Calculated properties

crystal; space group; theory; result
Co-Pd-Ag compound CoPd6Ag; P4/mmm, no. 123; DFT (r2SCAN); largest spin moment within a sphere 2.34 μB
Ti-Nb-Sn compound Ti6NbSn; Amm2, no. 38; DFT (r2SCAN); largest spin moment within a sphere 0.84 μB
iron palladium selenide (Fe2PdSe4); C2/m, no. 12; DFT (r2SCAN); largest spin moment within a sphere 3.29 μB
TaV4Sb4; I4/m; DFT (r2SCAN); "largest spin moment within a sphere 1.49 μB; best other order less best altermagnet -72 meV per magnetic atom"
Mn-Cu-Al compound MnCuAl; P4/nmm, no. 129; DFT (r2SCAN); largest spin moment within a sphere 3.30 μB
D019 Ga3Pu; -; DFT (r2SCAN); largest spin moment within a sphere 5.00 μB
potassium actinium uranium sulfide (K3Ac3US8); R-3m, no. 166; r²SCAN+rVV10; largest spin moment within a sphere 1.92 μB
VNiGe; Pnma; DFT (r2SCAN); "largest spin moment within a sphere 1.72 μB; best other order less best altermagnet -67 meV per magnetic atom"
Nb-Mn-Cu compound Nb6MnCu; I4/mmm, no. 139; DFT (r2SCAN); largest spin moment within a sphere 3.33 μB
CrCsO7P2; P21/c, no. 14; r²SCAN+U; "largest spin moment within a sphere 2.42 μB; best other order less best altermagnet -0.8 meV per magnetic atom"
Ti-Mn-Au compound Ti2MnAu; P4/mmm, no. 123; DFT (r2SCAN); largest spin moment within a sphere 3.41 μB
ClF6Rb2; I4/mmm, no. 139; DFT (r2SCAN); largest spin moment within a sphere 0.29 μB